{"formula": "LaMoN3", "sg": "C2/c", "xc": "r2SCAN", "largest eigenvalue of κ_lat (r2SCAN, phonon BTE, T = 300 K) [W/m-K]": 4.88}
{"formula": "OsSbTe", "sg": "P21/c", "xc": "r²SCAN+rVV10", "largest eigenvalue of κ_lat (r2SCAN, phonon BTE, T = 300 K) [W/m-K]": 23.69}
{"formula": "Zn2SnGeAs4", "sg": "I-4, no. 82", "xc": "r2SCAN", "largest eigenvalue of κ_lat (r2SCAN, phonon BTE, T = 300 K) [W/m-K]": 16.18}
{"formula": "Zn3Ga2Se6", "sg": "Cm, no. 8", "case": "temperature: 300, grain: 20", "xc": "r2SCAN", "largest eigenvalue of κ_lat (r2SCAN, phonon BTE, T = 300 K) [W/m-K]": 7.33, "Tr(κL)/3 of the isotopically pure material at 300 K (BTE, r2SCAN functional) [W/m-K]": 7.03, "four-phonon contribution to the total scattering rate of heat-carrying phonons at 300 K (BTE, r2SCAN) [%]": 8.1, "thermal-conductivity-weighted median phonon mean free path at 300 K from r2SCAN BTE calculations [nm]": 122.6, "phononic thermal conductivity κph parallel to the crystallographic a axis at 300 K from the BTE at the r2SCAN level [W/m-K]": 6.96, "lattice thermal conductivity along the b axis at 300 K (BTE, r2SCAN) [W/m-K]": 6.43}
{"formula": "Ga4SnSb2Te", "sg": "I-42m", "xc": "r²SCAN+rVV10", "largest eigenvalue of κ_lat (r2SCAN, phonon BTE, T = 300 K) [W/m-K]": 14.77}
{"formula": "chalcopyrite zinc tin arsenide", "xc": "r²SCAN+rVV10", "largest eigenvalue of κ_lat (r2SCAN, phonon BTE, T = 300 K) [W/m-K]": 18.69}
{"formula": "CaCd2O3", "sg": "Cmcm", "xc": "r2SCAN", "largest eigenvalue of κ_lat (r2SCAN, phonon BTE, T = 300 K) [W/m-K]": 18.88}
{"formula": "KSnSb", "sg": "P63mc, no. 186", "xc": "r²SCAN+rVV10", "largest eigenvalue of κ_lat (r2SCAN, phonon BTE, T = 300 K) [W/m-K]": 2.79}
{"formula": "4H-SiC", "sg": "P63mc", "xc": "r2SCAN", "largest eigenvalue of κ_lat (r2SCAN, phonon BTE, T = 300 K) [W/m-K]": 429.60, "relative increase in r²SCAN κ_lat at T = 300 K on removing phonon-isotope scattering [%]": 12.8}
{"formula": "Sr5Bi2O2", "sg": "C2/m, no. 12", "case": "temperature: 300", "xc": "r2SCAN", "largest eigenvalue of κ_lat (r2SCAN, phonon BTE, T = 300 K) [W/m-K]": 1.24, "Tr(κL)/3 of the isotopically pure material at 300 K (BTE, r2SCAN functional) [W/m-K]": 1.16, "four-phonon contribution to the total scattering rate of heat-carrying phonons at 300 K (BTE, r2SCAN) [%]": 8.4, "thermal-conductivity-weighted median phonon mean free path at 300 K from r2SCAN BTE calculations [nm]": 9.0, "phononic thermal conductivity κph parallel to the crystallographic a axis at 300 K from the BTE at the r2SCAN level [W/m-K]": 1.03, "lattice thermal conductivity along the b axis at 300 K (BTE, r2SCAN) [W/m-K]": 1.20}
{"formula": "sodium gallate", "sg": "Pna21, no. 33", "xc": "r²SCAN+rVV10", "largest eigenvalue of κ_lat (r2SCAN, phonon BTE, T = 300 K) [W/m-K]": 10.89}
{"formula": "YAG (Y3Al5O12)", "sg": "Ia-3d", "xc": "r2SCAN", "largest eigenvalue of κ_lat (r2SCAN, phonon BTE, T = 300 K) [W/m-K]": 9.61}